DFT results

InGa2AlSb4 in R3m, -2% uniaxial strain along [11-20]; DFT-PBEsol; lattice constant c: 43.35 Å; density: 5.325 g/cm³; mean distance to the nearest neighbour: 2.667 Å; shortest distance from Ga to its first shell of neighbours: 2.648 Å; longest distance from Ga to its first shell of neighbours: 2.680 Å; mean transverse strain: 0.509 %
Cu4InGa3O8 in P-3m1, #164, -2% biaxial strain parallel to (10-10); DFT-PBEsol; lattice constant c: 22.55 Å; density: 6.446 g/cm³; mean distance to the nearest neighbour: 1.862 Å; shortest distance from O to its first shell of neighbours: 1.807 Å; longest distance from O to its first shell of neighbours: 2.041 Å; strain normal to the (10-10) plane: 2.019 %
CdSnO2 in P4mm, #99; PBE+D3(BJ); lattice constant c: 4.325 Å; density: 6.394 g/cm³; mean distance to the nearest neighbour: 2.222 Å
Hf4Sn2SiGeO16 in P-4m2, #115, -1% uniaxial deformation along [100]; DFT-PBEsol (remark: doubtful: the cells may differ in a second way, such as a distortion that only some of them made, so their differences needn't come from the stated change); lattice constant c: 6.486 Å; density: 7.494 g/cm³; mean distance to the nearest neighbour: 1.861 Å; shortest distance from Si to its first shell of neighbours: 1.621 Å; longest distance from Si to its first shell of neighbours: 1.671 Å; mean transverse strain: 0.397 %
Li2CdZnF6 in R3, #146, +0.8% uniaxial deformation along [11-20]; DFT-PBEsol; lattice constant c: 14.05 Å; density: 4.556 g/cm³; mean distance to the nearest neighbour: 1.975 Å; shortest distance from Zn to its first shell of neighbours: 2.007 Å; longest distance from Zn to its first shell of neighbours: 2.093 Å; mean transverse strain: -0.243 %
CaMgNH in I41md, #109, -0.75% biaxial strain parallel to (100); DFT-PBE; lattice constant c: 10.04 Å; density: 2.455 g/cm³; mean distance to the nearest neighbour: 2.212 Å; shortest distance from Ca to its first shell of neighbours: 2.304 Å; longest distance from Ca to its first shell of neighbours: 2.659 Å; strain normal to the (100) plane: 0.345 %
IrCo in R-3m, -0.8% uniaxial strain along [11-20]; DFT-PBE (remark: not the ground state); lattice constant c: 12.64 Å; density: 16.21 g/cm³; mean distance to the nearest neighbour: 2.605 Å; shortest distance from Co to its first shell of neighbours: 2.605 Å; longest distance from Co to its first shell of neighbours: 2.663 Å; mean transverse strain: 0.196 %
NiAs-type MoN, +2% uniaxial deformation along [11-20]; DFT-PBEsol; lattice constant c: 5.615 Å; density: 9.224 g/cm³; mean distance to the nearest neighbour: 2.161 Å; shortest distance from N to its first shell of neighbours: 2.161 Å; longest distance from N to its first shell of neighbours: 2.166 Å; mean transverse strain: -0.485 %; vs experiment: unstrained MoN (phase not stated): density = 9180 kg/m³